DFT results

Ca₂BiI (P4/mmm) by PET-OMat-S (machine-learned potential) → C44 12.60 GPa, ν_VRH 0.255, vL (polycrystal) 3.169 km/s, shear sound speed (polycrystalline) 1.817 km/s, θD^el 184.0 K
HgSb2SeSCl2 (Cm), +1% biaxial strain in the (100) plane by rSCAN → theoretical energy gap 1.43 eV
Co₂PtPd (P4/mmm), spin-polarized, FM by hybrid DFT (HSE06) → theoretical energy gap 0.00 eV
C₆H₂F₄O₂ (P2₁/c), P = 3 GPa by rVV10 → hole effective mass (harmonic mean over directions) 5.488 m₀